Computed values

Compound, Case, Functional, Remark, Result
amorphous InGaZnO_x (In/Ga/Zn molar ratio 2/1/2), "O atom (bonded to 3 In and 1 Ga at 1.84 to 2.50 Å), defect-free, quenched sample 3", r2SCAN with semicore states, such values missed their lab check; a learned potential made the glass, ¹⁷O C_Q -4.51 MHz
CpAl(CH3CH(CH2)CH3)2 on Al/Ni-terminated NiAl(110), -, rev-vdW-DF2, "this method missed its lab check on binding energies; some starts fell apart, so it may be short-lived", "adsorption Gibbs free energy ΔG_ads(T, p) at T = 200 °C and p = 10 Pa, harmonic approximation 0.31 eV; adsorption Gibbs free energy ΔG_ads(T, p) at T = 300 °C and p = 10 Pa, harmonic approximation 0.62 eV; adsorption Gibbs free energy ΔG_ads(T, p) at T = 400 °C and p = 10 Pa, harmonic approximation 0.92 eV"
GaN(0001) with Ga on-top site coverages θ(NH2) = 0.75 and θ(NH3) = 0.25, "band of the torsion of NH2 bonded to Ga (mixed with the Ga-N stretch of NH2 bonded to Ga; the 2nd highest in wavenumber of 4 such; 2 modes per cell), 1.0 nm² cell", PBEsol, the slab has an unscreened polarization field, intensity-weighted centroid of the harmonic frequencies 515 cm⁻¹
EtCpH adsorbed on Al/Ir-terminated IrAl(110), EtCpH: 1-ethylcyclopentadiene, RPBE//rev-vdW-DF2, the same calculation in rev-vdW-DF2 missed its lab check, "adsorbate binding energy (negative = attractive) -0.59 eV; E_f (vs. CH4(g), H2(g)) 7.35 eV"